| compound | symmetry | system | theory | remark | result |
|---|---|---|---|---|---|
| monoclinic LaPdGa<sub>2</sub>Si | C2, monoclinic | In<sub>Si</sub> center, 1 in 5 | DFT-r2SCAN | - | lattice constant a 6.049 Å; lattice constant b 10.65 Å; lattice constant c 4.272 Å; mean distance from the doped site to its 5 nearest neighbours 2.730 Å; change in volume per atom 2.735 % |
| PbSnSe<sub>2</sub> | - | neutral Pb<sub>Se</sub> center (next to 3 Pb) in a sheet, 36-atom cell, from the pure elements | DFT (LDA) | doubtful | formation energy 1.05 eV |
| tetragonal FeRhPd (110) surface | P4/nmm, tetragonal | 3.8 Å film | DFT-r2SCAN | doubtful | net magnetic moment 1.61 μB/atom |
| monoclinic Cu<sub>2</sub>ZrSTe<sub>2</sub> | C2/m, monoclinic | - | DFT (LDA) | doubtful: the gap is so narrow that the bands may be inverted | mean electron effective mass 1.25 m_e |
| monoclinic TiAu<sub>4</sub> | C2/m, monoclinic | - | DFT-r2SCAN | - | density of states within about 0.4 eV of the Fermi level 0.692 states/eV per atom |
| orthorhombic SrCaMnSe<sub>3</sub> | Cmcm, orthorhombic | Ag<sub>Mn</sub> center, 1 in 6 | TM | not the ground state | net spin moment of the cell 24 μB; largest spin moment on one atom 4.138 μB |
| orthorhombic BSF | Amm2, orthorhombic | neutral Li<sub>i</sub> center, 24-atom cell, from the pure elements | DFT-PBEsol | doubtful: it includes the strain energy of another functional's geometry | formation energy -0.59 eV |
| orthorhombic ScHf<sub>3</sub>Pt<sub>2</sub> | Pmc2<sub>1</sub>, orthorhombic | - | DFT-HSE06 | doubtful: it includes the strain energy of another functional's geometry | formation energy -0.99 eV/atom |